Calculated properties

HSE06 ΔSCF on r2SCAN+rVV10 geometries gives a surface Hf atom (bonded to 5 O and N, and to O of the adsorbate; 1.1 Å below the adsorbate-free surface's top heavy atom) beside intact adsorbed hexafluoroacetylacetone (enol) on aminated monoclinic HfO2(001), with 3.8 bridging NH2 and 3.8 bridging OH per nm² (coverage 0.95 per nm²) (remark: its lab check passed, but had no case like this; the surface is metastable, as it has a lower form; at best metastable, as a reacted form is lower; a bond of the surface opens; less sure for a transition metal in a compound) a Hf 4f7/2 chemical shift referenced to the substrate's own Hf 4f7/2 line of -0.10 eV.